Task: estimate the PET-MAD-S 1.6 (machine-learned potential) result for trigonal Ir2ZnSi2 (space group P-3m1, No. 164).
Answer: Voigt–Reuss–Hill shear modulus 63.79 GPa, E_VRH 172.2 GPa, c11 291.7 GPa, c12 144.8 GPa, c13 156.4 GPa and c33 232.6 GPa

Task: estimate the DFT-PBE result for alpha′-Ag3In (space group Pm-3m) (-0.8% biaxial strain in the (111) plane).
Answer: lowest Γ-point phonon frequency excluding acoustic modes (imaginary reported as negative) 85.25 1/cm

Q: What does DFT-PBEsol give for GaBP2 (space group R3m) (+0.5% uniaxial strain along [0001])?
A: The volume per atom is 16 Å^3/atom.

Task: estimate the optB88-vdW result for CdBrI (space group P3m1).
Answer: volume per atom 33 Å^3/atom

Q: What does WC give for cubic KCuO (space group F-43m, No. 216) (remark: without LO-TO splitting)?
A: The maximum zone-center phonon frequency (no LO-TO splitting) is 316 1/cm.

Task: estimate the MACE-MPA-0+D3(BJ) (machine-learned potential) result for monoclinic SnGe3Si2N8 (space group Pm, No. 6).
Answer: lowest Γ-point phonon frequency excluding acoustic modes (imaginary reported as negative) 87.75 1/cm

Q: What does DFT-PBE give for orthorhombic MgZnSi2O6 (space group Pmc21, No. 26)?
A: The crystallographic density D_x is 4.737 g/cm^3, the nearest-neighbor distance averaged over all atoms is 1.850 Å, the cell length a is 7.034 Å, the lattice constant b is 4.855 Å, the lattice parameter c is 4.965 Å and the ⟨d⟩ from the Si site to its 6 NNs is 1.819 Å.

Q: What does DFT (r2SCAN) give for tetragonal Ru3Nb3CN5 (space group P4mm, No. 99)?
A: The volume per atom is 11 Å^3/atom.